- ordered Sn<sub>0.75</sub>Si<sub>0.25</sub>O<sub>2</sub> (C2/m, No. 12), under biaxial strain of -1% in the (001) plane: r2SCAN hole effective mass (harmonic mean over directions) 1.542 m_0, strain energy 2.422 meV atom⁻¹, average in-plane normal stress (+ tensile, − compressive) -3.423 GPa